Computed values

| compound | theory | work of separation [J/m²] | shortest distance across [Å] | interface dipole [eV] |
|---|---|---|---|---|
| P63mc BeO(11-20) on R-3m BaTiF6(11-20) | r2SCAN+rVV10 | 0.428 | 1.65 | 0.711 |